When Y on Hf's site in HfO2 [Pca21] (charge +1, spin 1, about C1 symmetry, nucleus: Hf with 7 O at 2.02 to 2.18 Å, 2.18 Å from the atom with the most spin) is calculated with PBEsol on HSE06 geometries (remark: a lower, rearranged state exists; the defect's images may have set the spin's place; the electron may be partly the host's own; the isotropic part lacks core polarization), the isotropic ¹⁷⁷Hf hyperfine coupling a is -11.1 MHz and the axial ¹⁷⁷Hf hyperfine coupling b (A∥ = a + 2b) is -0.22 MHz.